SiH3CH2CHCH2* dissociation to SiH2CH2CHCH2* + H* on Si-terminated IrSi(011) (cell axes ordered b < a < c) was studied in RPBE//rev-vdW-DF2 (remark: a pose with a barely broken bond is lower; it probably has a faster way to split), where its energy barrier for the surface reaction from the adsorbed initial state equals 0.47 eV.